First-principles data

At the GGA-PBEsol level, Ag10CuAu3 (Pm) shows a density of states within about 0.4 eV of the Fermi level of 0.262 states/eV per atom and an energy of mixing from Ag5Cu2 and Ag5Au2 in the R-3m structure of -6.883 meV/atom.
At the HSE level, monoclinic Rb2Ag2GeS4 (C2/c) shows a theoretical widest gap near the Fermi level of 3.059 eV and a theoretical gap between filled and empty levels of 3.059 eV.